Q: What does DFT-r2SCAN give for Na2ZnGe2S6 (No. 9)?
A: The electron density-of-states effective mass is 1.3 m_e, the effective density of states in the conduction band at 300 K is 3.8e+19 cm⁻³, the energy separation between the two lowest conduction bands is 0.00 eV, the effective mass of holes is 2.0 m_e, the hole DOS effective mass is 1.8 m_e and the Nv at 300 K is 6.3e+19 cm⁻³.

Task: estimate the r2SCAN+rVV10 result for Y6FeTe2 (No. 189).
Answer: Y 4d PDOS at EF (states/eV/Y atom) 1.01, Fe 3d PDOS at EF (states/eV/Fe atom) 0.52, Te 5s PDOS at EF (states/eV/Te atom) 0.005 and Te 5p PDOS at EF (states/eV/Te atom) 0.050